When the (001) surface of rock-salt PbSe [Fm-3m] (6.2 Å film) is calculated with rSCAN, the CBM depth below vacuum is 2.99 eV. Experimentally, PbSe (Fm-3m) has an electron affinity of 4.2 eV.